HISS run on diamond cubic Si in Fd-3m, cubic, substitutional Tc atom, total magnetic moment 2 μB for q = +1 and 1 μB for q = 0 (remark: such barriers missed their lab check, and real ones can be far lower) finished: Eb,n (classical, CC diagram, q = +1 before capture) = 2.46 eV, classical hole-capture energy barrier from the crossing of the configuration-coordinate curves, initial charge 0 = 0.11 eV, Eb (Marcus), hole capture, q = 0 = 0.09 eV
r2SCAN run on beta-Ga2O3, pair made of substitutional N on the O site and a vacancy on the O sublattice, O sites with 4 Ga ligands, mean bond length 2.01 Å, and 3 Ga ligands, mean bond length 1.87 Å, net spin moment 0 μB when the charge is +3 and 1 μB when it is +2 (remark: the pair isn't bound at some charges; one charge would lose its carrier to a band; the host also self-traps holes; such barriers missed their lab check, and real ones can be far lower) finished: classical hole-capture energy barrier from the crossing of the configuration-coordinate curves, initial charge +2 = 0.76 eV
HISS run on monoclinic O2Zr in P21/c, monoclinic, substitutional Pd on the Zr site, total magnetic moment 0 μB for q = 0 and 1 μB for q = -1 (remark: from an extrapolated curve; such barriers missed their lab check, and real ones can be far lower) finished: Eb,n (classical, CC diagram, q = 0 before capture) = 0.94 eV
HSE06 run on α-quartz SiO2 in P3221, Mg on Si's site next to a vacancy of O, net spin 0 μB at charge 0 and 1 μB at charge -1, in a metastable form at charge -1 (remark: one vibration describes it poorly; from an extrapolated curve; such barriers missed their lab check, and real ones can be far lower) finished: Eb,n (classical, CC diagram, q = 0 before capture) = 0.23 eV, nonradiative electron capture barrier in the Marcus approximation, charge state 0 before capture = 0.06 eV
HISS run on wurtzite GaN in P63mc, hexagonal, pair made of substitutional Ca on the Ga site and substitutional P on the N site, net spin moment: 1 μB for charge +2, 0 μB for charge +1, metastable defect configuration for charge +1 (remark: it has rearranged away from the named sites; one charge is never the lowest (negative U); from an extrapolated curve; such barriers missed their lab check, and real ones can be far lower) finished: classical hole-capture energy barrier from the crossing of the configuration-coordinate curves, initial charge +1 = 0.03 eV
HISS run on monoclinic HfO2, pair made of substitutional Lu on the Hf site and substitutional Lu on the Hf site, net spin moment: 0 μB for charge 0, 1 μB for charge -1, metastable defect configuration for charge -1 (remark: one charge is never the lowest (negative U); the carrier changes its orbital on the way; one vibration describes it poorly; from an extrapolated curve; such barriers missed their lab check, and real ones can be far lower) finished: Eb,n (classical, CC diagram, q = 0 before capture) = 0.03 eV, nonradiative electron capture barrier in the Marcus approximation, charge state 0 before capture = 0.01 eV
HISS run on ordered Hf0.5Zr0.5O2 in Pc, monoclinic, substitutional Sb on the Hf site, total magnetic moment 1 μB for q = 0 and 0 μB for q = -1 (remark: one charge is never the lowest (negative U); the host also self-traps holes; such barriers missed their lab check, and real ones can be far lower) finished: classical hole-capture energy barrier from the crossing of the configuration-coordinate curves, initial charge -1 = 1.27 eV, Eb (Marcus), hole capture, q = -1 = 0.91 eV
HISS run on α-Al2O3, substitutional W on the Al site, total magnetic moment 0 μB for q = +3 and 1 μB for q = +2 (remark: the carrier changes its orbital on the way; a lower state was found; such barriers missed their lab check, and real ones can be far lower) finished: classical hole-capture energy barrier from the crossing of the configuration-coordinate curves, initial charge +2 = 0.40 eV, Eb (Marcus), hole capture, q = +2 = 0.35 eV